DFT results

ordered Hf0.25Ti0.75N (space group Pm-3m)
functional: vdW-DF-C09
enthalpy of formation: -2.25 eV per atom

Ag1 Mo2 Te4 (space group Fd-3m)
functional: DFT-PBE
remark: doubtful: it includes the strain energy of another functional's geometry
enthalpy of formation: 0.08 eV per atom